Simulation summary

Q: What does r2SCAN+rVV10 give for La8SiTe4S3 (R-3m)?
A: The formation energy is -1.97 eV/atom.

Q: What does r²SCAN give for cupromolybdite (Mo2Cu3O9)?
A: The formation energy is -1.51 eV/atom.

As measured, Gd2O3 (C2/m) has a formation enthalpy of -1819.6 kJ/mol (monoclinic, 298 K).
Q: What does r2SCAN+rVV10 give for monoclinic Gd2O3 (C2/m)?
A: The formation energy is -3.78 eV/atom.

Task: estimate the r2SCAN+rVV10 result for Sr2PdPtO6 (P21/m).
Answer: formation energy -1.72 eV/atom

Task: estimate the r²SCAN result for Ni3CuC (Pm-3m).
Answer: formation energy 0.12 eV/atom

Task: estimate the r²SCAN result for Rb2LiGdH6 (Fm-3m).
Answer: formation energy -0.32 eV/atom

Q: What does r²SCAN give for LaAsP4 (P2_1/m)?
A: The formation energy is -0.67 eV/atom.

As measured, BeF2 (phase not stated) has a formation enthalpy of -1026.8 kJ/mol, or -3.5474 eV/atom (298 K).
Q: What does r2SCAN+rVV10 give for beryllium difluoride (P-1)?
A: The formation energy is -3.50 eV/atom.

Task: estimate the r²SCAN result for Ni6B5 (Pnma).
Answer: formation energy -0.26 eV/atom

Q: What does r²SCAN give for Rh6InAg24GdF48 (P-1)?
A: The formation energy is -1.62 eV/atom.

Task: estimate the r²SCAN result for SnHf5N8 (C2/m).
Answer: formation energy -1.48 eV/atom

Task: estimate the r²SCAN result for Al2BeGeN4 (Pc).
Answer: formation energy -1.18 eV/atom